Calculated properties

DD-r²SCAN gives interstitial Cu in monoclinic HfO2 [P21/c] (net spin 0 μB at charge +1 and 1 μB at charge 0) (remark: one charge is never the lowest (negative U); the host also self-traps holes; such values missed their lab check) a vertical PL energy, valence band hole captured by the defect at q = 0 of 4.20 eV.